First-principles data

We ran r²SCAN on rhombohedral lead zirconium oxide in R3m, rhombohedral and found that its computed Eg is 3.6 eV. When the point defect V(Ti)⁰ in TiWO4 in P2/m, monoclinic (at the Ti-rich extreme) is calculated with r²SCAN+U, the formation enthalpy is 5.7 eV. When Tl3MnO4 in P63 (transition: Curie) is calculated with HSE06 fit to orders, Monte Carlo, the HSE06 Curie temperature by total-energy mapping is 1 K. When the (20-1) surface of Cu2ZnGeTe3S in Cm, monoclinic is calculated with r²SCAN+rVV10, the surface energy per unit area is 0.6 J m⁻².